First-principles data

Crystal  System  Functional  Remark  Gibbs free energy of association of the separated reactants into the reactant complex at 25 °C [kJ mol⁻¹]  G(adduct intermediate) − G(separated reactants) at 25 °C [kJ mol⁻¹]  Free energy of the second transition state (formation of the H-O bond with cleavage of the Si-H and O-O bonds) with respect to the isolated reactants at 25 °C [kJ mol⁻¹]  ΔG(separated reactants → product complex) at 25 °C [kJ mol⁻¹]
the aqueous oxidation of the Si-H bond of SiF3-H by HO2⁻  3 further explicit waters, etchant at 1 mol/L, multistep oxidation  r2SCAN-D4/SMD//B3LYP-D4  this method missed its lab check  15.6  -61.5  -40.1  -511.9